Computed values

According to HSE06 on r²SCAN geometries, an H atom (neighbours Zn at 2.21 Å (which has 4 O); nearest O at 2.52 and 2.57 Å; H at 0.767 Å) at an O vacancy holding two H (charge +1; as H2; the missing O was bonded to 1 In, 1 Ga and 1 Zn; nearest metals In at 2.1 Å, Zn at 2.4 Å, Zn at 2.9 Å, Ga at 3.0 Å and Ga at 3.2 Å) in amorphous InGaZnO4 cooled from the melt at 3 K/ps (remark: not checked against measurements; a learned potential made the glass; it may ionize in a larger cell; this form is never the stable one in HSE06) has an isotropic ¹H hyperfine coupling of 114 MHz, a principal ¹H hyperfine value (smallest in size) of 112 MHz, a principal ¹H hyperfine value (middle in size) of 112 MHz and a principal ¹H hyperfine value (largest in size) of 117 MHz.
At the ωB97X-D3(BJ) level, gaseous BrCN (name: cyanogen bromide) shows a harmonic wavenumber (mode 1 of 4 in ascending order) of 377 cm-1, a harmonic wavenumber (mode 2 of 4 in ascending order) of 377 cm-1, a harmonic wavenumber (mode 3 of 4 in ascending order) of 610 cm-1 and a harmonic wavenumber (mode 4 of 4 in ascending order) of 2360 cm-1.